{"formula": "ordered Mg0.5Cd0.5Se", "sg": "P-4m2", "case": "temperature: 300", "xc": "Boltzmann equation in the hybrid HSE06", "direction-averaged lattice thermal conductivity κ_lat at room temperature from the HSE06 phonon BTE [W/(m·K)]": 8.20, "κ_L along the lowest-κ direction at room temperature (HSE06, BTE) [W/(m·K)]": 7.20, "lattice thermal conductivity anisotropy ratio κ_max/κ_min at room temperature (BTE, HSE06)": 1.21, "mode-averaged relative phonon linewidth ⟨Γ/ω⟩ (HSE06 + BTE, 300 K) [%]": 1.04, "relative weight of the Wigner coherence term in κ_lat at room temperature (BTE with the HSE06 hybrid functional) [%]": 0.65}